First-principles data

amorphous InGaZnO4, Ga atom (with a share of the trapped electrons; neighbours O at 1.85, 1.93 and 1.97 Å; nearest metal Zn at 2.42 Å; 1.53 Å from the defect) at an O vacancy (charge 0; the missing O was bonded to 1 Ga and 3 Zn; nearest metals Ga at 1.5 Å, Zn at 1.5 Å, Zn at 2.6 Å, Zn at 2.7 Å and Ga at 3.6 Å) by HSE06 on r²SCAN geometries (remark: such values missed their lab check; a learned potential made the glass) → ⁷¹Ga quadrupole coupling constant (C_Q) -31.5 MHz, η (EFG) 0.52